Calculated properties

Within r2SCAN meta-GGA, an additional Cl atom in a-Ir₄₅Ta₅₅ (in one cell, at the highest saddle of the easiest endless path, with nearby atoms Ta 2.33, Ta 2.36, Ta 2.38, Ta 2.46, Ir 2.51 Å away, without zero-point energy) (remark: not checked against measurements; the glass itself settled at a site, which makes this unsure; a most stable site has a host atom moved to another place, and a lower one may have been missed; an unconverged hop may be higher; for H in metallic glasses such barriers are mostly above the measured ones; a learned potential made the glass) is found to have an activation barrier for diffusion of 3.42 eV.

an additional B atom in a-Ti₃₅Si₂₂N₄₃ (average over simulation cells, zero-point energy not included) was studied in RPBE on rescaled r2SCAN geometries (remark: not checked against measurements; a most stable site has a host atom moved to another place, and a lower one may have been missed; an unconverged hop may be higher; for H in metallic glasses such barriers are mostly above the measured ones; a learned potential made the glass), where its activation barrier for diffusion equals 2.04 eV.

an additional O atom in a-W₂N (single cell, highest saddle of the easiest percolating path, local environment W(1.92), W(1.94), W(2.19), W(2.23) Å, no ZPE) was studied in PBEsol on rescaled r2SCAN geometries (remark: not checked against measurements; a site's energy may be too low, if the glass itself settled; a cell of the glass isn't fully settled; the settled glass's own saddles weren't calculated, which makes the barrier unsure; a most stable site has a host atom moved to another place, and a lower one may have been missed; for H in metallic glasses such barriers are mostly above the measured ones; a learned potential made the glass), where its activation barrier for diffusion equals 3.67 eV.

an additional O atom in a-W₆₄B₂₀N₁₆ (average over simulation cells, zero-point energy not included) was studied in r2SCAN meta-GGA (remark: not checked against measurements; a most stable site has a host atom moved to another place, and a lower one may have been missed; an unconverged hop may be higher; for H in metallic glasses such barriers are mostly above the measured ones; a learned potential made the glass), where its activation barrier for diffusion equals 2.32 eV.

an extra O atom in amorphous Ru72B28 (in one cell, at the highest saddle of the easiest endless path, with nearby atoms B 1.41, Ru 2.00, Ru 2.13, Ru 2.33, Ru 2.45 Å away, without zero-point energy) was studied in PBEsol on rescaled r2SCAN geometries (remark: not checked against measurements; a most stable site has a host atom moved to another place, and a lower one may have been missed; an unconverged hop may be higher; for H in metallic glasses such barriers are mostly above the measured ones; a learned potential made the glass), where its activation barrier for diffusion equals 1.87 eV.

Within PBEsol on rescaled r2SCAN geometries, an extra O atom in amorphous TaB2 (mean over cells, without zero-point energy) (remark: not checked against measurements; a saddle's energy may be too low, if the glass itself settled; a most stable site has a host atom moved to another place, and a lower one may have been missed; one hop may have a higher saddle; an unconverged hop may be higher; for H in metallic glasses such barriers are mostly above the measured ones; a learned potential made the glass) is found to have an activation barrier for diffusion of 3.02 eV.

an additional S atom in a-Ti₄₂Si₈N₅₀ (in one cell, at the highest saddle of the easiest endless path, with nearby atoms N 2.07, Si 2.14, Ti 2.29, Ti 2.55 Å away, without zero-point energy) was studied in RPBE on rescaled r2SCAN geometries (remark: not checked against measurements; a cell of the glass isn't fully settled; the settled glass's own saddles weren't calculated, which makes the barrier unsure; a most stable site has a host atom moved to another place, and a lower one may have been missed; for H in metallic glasses such barriers are mostly above the measured ones; a learned potential made the glass), where its activation barrier for diffusion equals 2.87 eV.